ScGaS2 (space group R-3m, rhombohedral)
functional: r²SCAN
E_form: -1.41 eV atom⁻¹

Th2Pd2Se (space group I4/mmm)
functional: GGA-PBE
E_form: -1.16 eV atom⁻¹

Na4CaBi2 (space group R-3m)
functional: r²SCAN+rVV10
E_form: -0.61 eV atom⁻¹

LiPHF5 (space group P4/n, tetragonal)
functional: r²SCAN
E_form: -2.50 eV atom⁻¹